First-principles data

Task: estimate the r²SCAN+rVV10 result for a Ga₃PO₇(112̄0)/KCl(100) stack.
Answer: work of separation 0.928 J/m², shortest distance across 2.35 Å and interface dipole 2.32 eV

Q: What does HSE06 with r²SCAN's spin-orbit shift give for the 2D heterostructure WSeS/ZrSe₂?
A: The theoretical lower sheet's gap is 1.08 eV and the theoretical upper sheet's gap is 1.90 eV.

Task: estimate the r²SCAN+rVV10 result for P63/mmc Sr(10-10) on P63/mmc SrIn2P2(0001).
Answer: shortest distance across 3.28 Å and interface dipole -1.71 eV

Q: What does r2SCAN meta-GGA give for ZrZn₂Sn (space group P4/mmm, #123)?
A: The theoretical band gap is 0.00 eV.

Task: estimate the r²SCAN+rVV10 with HSE06 band edges result for a film of TbMg(110) on AlP(110) (remark: this method failed a lab check: a barrier's change between two metals on one substrate; 4f levels left out).
Answer: electron barrier 0.439 eV and hole barrier 1.83 eV

Task: estimate the r²SCAN+rVV10 with HSE06 band edges result for NdCuS₂(001) on a LaVO₄(001) substrate (remark: 4f levels left out).
Answer: valence offset (film less substrate) 3.54 eV and conduction offset (film less substrate) 0.493 eV

Q: What does r²SCAN+rVV10 give for a BaSrTi₂O₆(100) [perovskite (110)]/BAs(110) stack?
A: The work of separation is 1.64 J/m², the shortest distance across is 1.43 Å and the interface dipole is -1.87 eV.

Task: estimate the r²SCAN with HSE06 band edges result for Ir₃Be in contact with a-SiO₂ (remark: a learned potential made the glass; doubtful).
Answer: hole barrier 4.64 eV